Calculated properties

ordered Mg0.25Cd0.25Zn0.5Te (space group P-42m)
functional: DFT-r2SCAN
density: 5.133 g/cm³
mean distance to the nearest neighbour: 2.703 Å
lattice constant a: 6.281 Å
lattice constant c: 6.378 Å
mean distance from the Te site to its 4 nearest neighbours: 2.735 Å